intermediate in the aqueous cleavage of the Si-Ge bond of SiH2(GeH3)-GeH3 (a cluster model of SiGe) by water (helped by NH3), 3 further explicit waters, etchant at 1 mol/L, direct path with no adduct; at this point: with the bond broken and a new group on the center by ωB97M-V/SMD//B3LYP-D4 => IAO atomic charge at the Si centre 0.88 e, leaving Ge atom charge (IAO) -0.37 e, Wiberg bond index (WBI) for the new Si-O bond 0.74
H/Si(111) (1 ML, one H on each top Si), C atom (in C5H3F6O2; bonded to 3 F and C; one of 2 alike) of reacted hexafluoroacetylacetone (enol) (turned into C5H3F6O2 (with H from the slab, on Si)), coverage 0.87 per nm² by r2SCAN on r2SCAN+rVV10 geometries (remark: other products may be lower; less sure, as electrons probably drifted into a level that the hole pulls down) => final-state Bader charge of C, including the core-hole charge 0.85 e, ΔN_Bader of the adsorbate (core-hole state minus ground state, overestimates charge transfer) 0.08
aniline adsorbed on bare Cu(100), coverage 0.99 per nm², intact by r2SCAN+rVV10 (remark: this method missed its lab check) => binding energy to the surface (negative if bound) -1.42 eV
clean (110) surface of molybdenum, reaction Hf(NMe2)4 → C8H23HfN4* + H* (by C-H scission; Hf(NMe2)4 = tetrakis(dimethylamido)hafnium), 1.12 nm² cell by r2SCAN+rVV10 => dTS(C–H) of the bond cleaved in the reaction 1.51 Å, lower bound on the saddle-point imaginary frequency 1113 cm^-1, zero-point correction to the activation energy measured from the separated reactants -0.14 eV
the gas-phase reaction [La(iPr)3]2 → 2 La(iPr)3 by PBE0-D3(BJ) (remark: not checked against measurements) => ΔH_diss(298 K) 151.1 kJ mol⁻¹, reaction entropy at a temperature of 298 K and a pressure of 1 bar 207 J/(mol K)
wurtzite Ga0.75Sc0.25N with B on 12.5% of the cation sites, stress-free, one quasi-random Ga30Sc12B6N48 cell, single domain by DFT (LDA) (remark: the same calculation in r2SCAN+rVV10 missed its lab check) => piezoelectric charge coefficient (d33) 14.5 pm/V, piezoelectric charge coefficient (d31) -5.5 pm/V, piezoelectric charge coefficient (d15) -2.4 pm/V, d33,f with in-plane substrate clamping, along c 8.97 pm/V
slab model of the orthorhombic Pca21 HfO2 (101) surface (free-standing, 4 cation layers), polar axis c, with 3 H2O taken up on each face and 1 × (H⁺ taken off on the positive face and H⁺ added on the negative face) per 36 Å² cell by r2SCAN+rVV10 (remark: not checked against measurements) => mean bond length ⟨d⟩ between H2O and its 1 cation neighbour on the face with negative bound charge 2.34 Å, mean Bader charge on H2O bonded to 1 cation at the negative polar face 0.00 e
pristine cobalt (0001) substrate, Cl atom (bonded to 3 Co of the surface; one of 2 alike) of reacted SiCl4 (split into Cl2Si (on Co) and 2 × Cl (on Co)), coverage 1.19 per nm² by PBEsol ΔSCF on r2SCAN+rVV10 geometries (remark: its lab check passed, but had no case like this; other products may be lower) => Cl 2p3/2 XPS peak position on a Fermi-referenced binding-energy scale calibrated with one measured line 198.70 eV
pristine TiN(100), SiH2I2 adsorbed on a full inhibitor layer of butanethiol (bound by BuSH → C4H9S* + ½ H2; 5.6 per nm²), 1.78 nm² cell, gas at 10 Pa by transition-state theory on rev-vdW-DF2//r2SCAN+rVV10 (remark: not checked against measurements; the reference layer relaxed to a lower form; with estimated vibrations) => log10 of the equilibrium site occupancy (fraction of sites) by the intact molecule at 400 °C, neglecting reactions -11.9
hydroxylated α-cristobalite SiO2(101) (single silanols, 4.9 OH/nm²), C atom (in C6H16HfN2; bonded to 2 H, N and C; one of 2 alike) of the adsorbed product of the step O-H* + O-Hf(NEtMe)3* → (O)2Hf(NEtMe)2* + HNEtMe (earlier: Hf(NEtMe)4 binds at O-H and loses NEtMe as HNEtMe), coverage 0.61 per nm² by r2SCAN ΔSCF on r2SCAN+rVV10 geometries (remark: its lab check passed, but had no case like this; the product may have lower forms) => C 1s BE (vs. E_vac of the adsorbate-free surface, one-point calibration to experiment) 291.16 eV
α-GeSe (space group No. 62), Br replacing Se (Br_{Se}) by r2SCAN+rVV10 with HSE06 band edges (remark: this method missed its lab check) => trap level Et − Ev (+1/-1) 1.23 eV, trap depth Ec − Et (+1/-1) 0.12 eV
amorphous InGaZnO4 of low density (5.24 g/cm³), O atom (bonded to 2 Ga and 1 Zn; 2.91 Å from the defect) at an O vacancy holding one H (charge -1; as H on metal; the missing O was bonded to 2 In and 2 Zn; nearest metals In at 1.7 Å, Zn at 1.8 Å, In at 2.1 Å, Zn at 2.3 Å and Ga at 3.4 Å) by DFT (r2SCAN) (remark: not checked against measurements; a learned potential made the glass; it may ionize in a larger cell; metals trap two of the electrons, and in HSE06 such forms are almost never as stable as charge +1; without the cell's charged background, about 0.2 eV higher per unit of positive charge; with the core hole its sign may differ) => initial-state contribution to the O 1s binding energy shift from the average over O atoms in the defect-free film -0.85 eV, initial-state oxygen 1s core-electron binding energy minus that of the same atom without the defect -0.24 eV
SiClI3* → SiI3* + Cl* on the Si/Ti-terminated C54-TiSi2(131) surface (lattice parameters a < b < c) by harmonic transition-state theory on rev-vdW-DF2 (remark: this method missed its lab check on barriers; it probably has a faster way to split; only an estimate, as no saddle converged; a reactant or product has no intact minimum) => log10 of the reverse reaction rate per site in s⁻¹ at unit coverages and 300 °C -1.4
4H-SiC, Sn replacing Si (Sn_{Si}), 4H polytype, hexagonal (h) Si site, neutral by r2SCAN + T-matrix (remark: not checked against measurements) => resonance frequency for phonon scattering 4.7 THz
gaseous NBr2⁻, triplet, in loosely held pieces, anion of: nitrogen dibromide by ωB97X-D3(BJ) => charge on the N atom from Hirshfeld population analysis (HPA) -0.25 e, Hirshfeld q_min(Br) -0.83 e, most positive Hirshfeld charge on a single Br atom 0.08 e, integrated spin density on the N atom (Hirshfeld partitioning) 1.58, minimum Br atomic spin population (Hirshfeld) 0.00, maximum Hirshfeld atomic spin population for Br 0.42
MgO (space group Fm-3m), B on Mg's site, charge 0, spin 1/2, about C3v symmetry, nucleus: Mg with 6 O at 2.03 to 2.12 Å and 1 B at 2.53 Å, 2.53 Å from the atom with the most spin, mean of 3 alike by hybrid DFT (HSE06) => ²⁵Mg nuclear quadrupole coupling constant -1.64 MHz, quadrupolar asymmetry parameter ηQ 0.71, atomic spin population (Voronoi partitioning) 0.006 electrons, PAW-sphere s spin population of the atom 0.001 electrons